Computed values

We ran HSE06 on r²SCAN+rVV10 geometries on the 180° domain wall parallel to (10-10) in ZnO (wurtzite, P6_3mc) (zigzag inversion domain boundary of IDB* type, (0001) biaxial strain of +3%) (remark: not checked against measurements; small changes of the gap are unreliable) and found that its computed band gap (of a single domain, on the supercell's k-mesh) is 2.5 eV, its computed band gap (with the walls, on the supercell's k-mesh) is 2.5 eV, its valence band edge relative to a single domain's is 0.02 eV and its conduction band edge relative to a single domain's is 0.01 eV.
When dissociative electron capture by gaseous SiOCl to give SiO⁻ and atomic chlorine is calculated with PBE0-D3(BJ)//ωB97X-D3(BJ) (remark: not checked against measurements), the thermochemical threshold energy at 0 K is 1.82 eV.